Simulation summary

## Mg2Cd2S3Te (Cmmm), neutral Te vacancy, 32-atom cell
r2SCAN results
DOS near E_F (about ±0.4 eV): 0.069 states/eV per atom

## Nb3Ir (Pm-3n)
r2SCAN+rVV10+SOC results
DOS near E_F (about ±0.4 eV): 0.663 states/eV per atom

## trigonal FeCoNi3 (P3m1)
OFR2 results
DOS near E_F (about ±0.4 eV): 1.087 states/eV per atom
spin polarization near the Fermi level: -61.49 %
highest spin moment of any atom: 2.491 μB

## Mn2FeSi (I4/mmm), neutral Si vacancy, 32-atom cell
r2SCAN results
DOS near E_F (about ±0.4 eV): 0.774 states/eV per atom
spin polarization near the Fermi level: -13.33 %

## rhombohedral Cr3PdN (R-3m), Ni dopant on a Pd site (Ni_Pd), 1 in 7
PBEsol results
DOS near E_F (about ±0.4 eV): 1.216 states/eV per atom
net magnetic moment of the simulation cell (spin only): 0.054 μB

## rhombohedral Y4Zn3In (R-3m)
SOGGA results
DOS near E_F (about ±0.4 eV): 0.814 states/eV per atom

## tetragonal CaZrIr4Si4 (P4/mmm), Pt dopant on an Ir site (Pt_Ir), 1 in 12
r2SCAN results
DOS near E_F (about ±0.4 eV): 0.284 states/eV per atom

## tetragonal CdSnS2 (P4/mmm), neutral S on the Sn site (S_Sn), 32-atom cell
r2SCAN+rVV10 results
DOS near E_F (about ±0.4 eV): 0.204 states/eV per atom

## rhombohedral Zn3AlGa4 (R-3m)
PBEsol results
DOS near E_F (about ±0.4 eV): 0.350 states/eV per atom
maximum phonon frequency at Γ (simulation cell): 273.2 cm⁻¹

## tetragonal MnPd14Cu (P4/mmm), Pt dopant on a Pd site (Pt_Pd) (site 4 of 5), 1 in 28
r2SCAN+rVV10 results
DOS near E_F (about ±0.4 eV): 1.140 states/eV per atom
spin polarization near the Fermi level: -11.97 %
net magnetic moment of the simulation cell (spin only): 15.57 μB
highest spin moment of any atom: 4.228 μB

## monoclinic Cr3FeCo8 (Cm)
r2SCAN results
remark: doubtful: a missing or small moment may come from starting with too little spin, or none
DOS near E_F (about ±0.4 eV): 1.181 states/eV per atom

## cubic NiAlGe (F-43m), Pd dopant on a Ni site (Pd_Ni), 1 in 8
r2SCAN results
DOS near E_F (about ±0.4 eV): 0.312 states/eV per atom

## Sc6In2N (Fm-3m), neutral Sc vacancy, 36-atom cell
r2SCAN+D3(BJ)-ATM results
DOS near E_F (about ±0.4 eV): 0.844 states/eV per atom

## cubic GdAuCu4 (F-43m), neutral Cu on the Au site (Cu_Au), 24-atom cell
PBEsol results
DOS near E_F (about ±0.4 eV): 0.500 states/eV per atom
spin polarization near the Fermi level: -10.00 %
net magnetic moment of the simulation cell (spin only): 28.58 μB
highest spin moment of any atom: 6.994 μB

## orthorhombic Pt3Sn2 (Cmcm), Cd dopant on a Sn site (Cd_Sn) (7-fold site), 1 in 12
PBEsol results
DOS near E_F (about ±0.4 eV): 0.399 states/eV per atom

## MgZnGa (C2/m)
HSE06 results
DOS near E_F (about ±0.4 eV): 0.264 states/eV per atom

## monoclinic Hf3TiSe6Te2 (P2/m), I dopant on a Se site (I_Se) (next to 3 Hf), 1 in 24
HSE06+D3(BJ) results
DOS near E_F (about ±0.4 eV): 0.228 states/eV per atom

## tetragonal ZrTi2TaGe2 (P4mm)
optB88-vdW results
DOS near E_F (about ±0.4 eV): 0.723 states/eV per atom

## tetragonal In2Au2Sn3 (I4mm), Ag dopant on an In site (Ag_In) (12-fold site), 1 in 10
HSE06 results
DOS near E_F (about ±0.4 eV): 0.335 states/eV per atom

## tetragonal CrNi3 (P4/mmm), neutral Cr on the Ni site (Cr_Ni) (next to 12 Ni), 36-atom cell
r2SCAN results
remark: doubtful
DOS near E_F (about ±0.4 eV): 1.044 states/eV per atom
spin polarization near the Fermi level: -21.19 %
net magnetic moment of the simulation cell (spin only): 14.94 μB
highest spin moment of any atom: 2.400 μB

## monoclinic TaWN2 (Pc)
HISS results
DOS near E_F (about ±0.4 eV): 0.285 states/eV per atom
alloy formation enthalpy from the I41md parent compounds WN and TaN: 3.960 meV/atom

## hexagonal Nb3S4 (P6_3/m), Fe dopant on a Nb site (Fe_Nb), 1 in 12
r2SCAN results
DOS near E_F (about ±0.4 eV): 0.377 states/eV per atom
spin polarization near the Fermi level: -0.45 %
net magnetic moment of the simulation cell (spin only): 2.596 μB
highest spin moment of any atom: 3.027 μB

## Pt2S2SeTe (P2/m), neutral S-on-Te antisite, 24-atom cell
LDA results
DOS near E_F (about ±0.4 eV): 0.187 states/eV per atom

## hexagonal Zr2VCo3 (P6_3/mmc)
HSEsol results
DOS near E_F (about ±0.4 eV): 0.645 states/eV per atom

## Sb4Se3 (R-3m), Te substituting for Se (site 3 of 3), 5.56% Te
rev-vdW-DF2 results
DOS near E_F (about ±0.4 eV): 0.141 states/eV per atom

## orthorhombic CaAuBi (Cmc2_1), Pb dopant on an Au site (Pb_Au), 1 in 8
PBEsol results
DOS near E_F (about ±0.4 eV): 0.333 states/eV per atom

## Rh15IrPt20 (Cm)
r2SCAN results
DOS near E_F (about ±0.4 eV): 1.507 states/eV per atom

## tetragonal Fe6CoSi (P4/mmm), Sb dopant on a Si site (Sb_Si), 1 in 4
r2SCAN results
DOS near E_F (about ±0.4 eV): 0.541 states/eV per atom
spin polarization near the Fermi level: -38.49 %
net magnetic moment of the simulation cell (spin only): 68.86 μB
highest spin moment of any atom: 2.717 μB

## Pd2AgZn (P4/mmm)
WC results
DOS near E_F (about ±0.4 eV): 0.263 states/eV per atom

## hexagonal TaNbW2S8 (P-6m2), Cl dopant on a S site (Cl_S) (site 2 of 4), 1 in 24
r2SCAN results
DOS near E_F (about ±0.4 eV): 0.415 states/eV per atom

## hexagonal La2RhSi3 (P6/mmm), neutral Si self-interstitial (Si_i), 24-atom cell
rev-vdW-DF2 results
DOS near E_F (about ±0.4 eV): 0.384 states/eV per atom

## VSnSe4, S dopant on a Se site (S_Se) (next to 2 Sn and 1 V) in a sheet, 4.17% S
r2SCAN results
remark: doubtful: the cells may differ in a second way, such as a distortion that only some of them made, so their differences needn't come from the stated change
DOS near E_F (about ±0.4 eV): 0.332 states/eV per atom
spin polarization near the Fermi level: 47.68 %
highest spin moment of any atom: 1.558 μB